Calculated properties

Formula & Space group & Functional & Result & experiment \\
\hline
tetragonal Ba2WO4 & I4/mmm & r2SCAN, for the best-conducting or the mean polarisation & energy of the lowest plasmon for the best-conducting or the mean polarisation 0.85 eV & - \\
orthorhombic KMgPO4 (110) surface & Pna21 & DFT-r2SCAN & surface energy 0.71 J/m2 & - \\
C-type Sc2O3 & - & DFT-r2SCAN & bulk modulus 182 GPa & bulk modulus 154 GPa \\
orthorhombic Hg3TaW2S6 & Pmc21 & r2SCAN+rVV10 & volume 20.6 Å³/atom & - \\